r2SCAN meta-GGA predicts that Fe1 Ni6 Os1 (C2/m, no. 12) has a magnetic moment of 0.9 μB/atom.

r2SCAN meta-GGA gives Al2 Ga1 In1 O6 (Cm, no. 8) (shear strain of +0.75% between the [001] and [010] directions) an electron effective mass of 0.32 m_e.

GGA-PBE predicts that tantalum(V) oxide (Pmmn, no. 59) (+0.75% strain applied along the [010] axis) has an electron effective mass of 0.46 m_e.

r2SCAN meta-GGA gives Ni2AgSn (Fm-3m) a lowest optical phonon at the zone centre (negative if imaginary) of 145.2 cm⁻¹.

GGA-PBE predicts that Ta1 W3 (Ama2, no. 40) has a density of states within about 0.2 eV of the Fermi level of 0.646 states/eV per atom.

PET-MAD-S 1.6 (machine-learned potential) predicts that Co2Ni2As3P (Pmm2) (at 5 GPa) has a volume of 13 Å³/atom.

rev-vdW-DF2 predicts that PbSi2S (Cm) (at 4.5 GPa) has a density of 6.013 g/cm³, a mean distance to the nearest neighbour of 2.400 Å, a shortest distance from Si to its first shell of neighbours of 2.161 Å, a longest distance from Si to its first shell of neighbours of 3.208 Å and a change in volume of -17.52 %.

PBE+D3(BJ) gives Mo1 Nb1 Se8 W2 (P-6m2, no. 187) (-1.5% biaxial strain parallel to (0001)) a density of states within about 0.4 eV of the Fermi level of 0.233 states/eV per atom, an energy relative to the unstrained cell of 6.524 meV/atom and a mean in-plane stress, positive in tension of -3.440 GPa.

GGA-PBE predicts that Al3 C3 Ti1 (P6_3/mmc, no. 194) (+2% biaxial strain parallel to (0001)) has a volume of 11 Å³/atom.

GFN1-xTB (tight binding) predicts that Al3 As4 Ga2 Sb1 (R3m, no. 160) (+1.2% biaxial strain parallel to (10-10)) has an energy relative to the unstrained cell of 2.096 meV/atom and a mean in-plane stress, positive in tension of 1.183 GPa.

EAM (force field) predicts that Ag3 Co1 (Pmmm, no. 47) has a lowest optical phonon at the zone centre (negative if imaginary) of 81.30 cm⁻¹.

GGA-PBE predicts that As1 Bi1 Ca1 Mn1 (I4/mmm, no. 139) (+1.5% biaxial strain parallel to (001)) has a volume of 25 Å³/atom.